monoclinic intermetallic Pd<sub>4</sub>Au<sub>3</sub>In<sub>2</sub> [No. 12] by DFT (PBEsol) -> Debye characteristic temperature from elastic data 220.1 K